Calculated properties

r2SCAN+rVV10 run on Pca2_1 Hf₀.₅Zr₀.₅O₂(001) ferroelectric capacitor with RuAl(110) top and bottom electrodes in short circuit, 10 cation planes thick, ordered alloy, CsCl-type RuAl strained to fit the film, abrupt single-domain model, polarization counted from cubic fluorite, at the interface that the polarization points toward (remark: not checked against measurements; the film reconstructed here) finished: areal density of contacts from the film's Zr to the electrode's Al = 6.3 per nm², shortest length of contacts from the film's Zr to the electrode's Al = 2.79 Å, mean length of contacts from the film's Zr to the electrode's Al = 3.04 Å, areal density of contacts from the film's Hf to the electrode's Al = 6.3 per nm², shortest length of contacts from the film's Hf to the electrode's Al = 2.81 Å, mean length of contacts from the film's Hf to the electrode's Al = 3.18 Å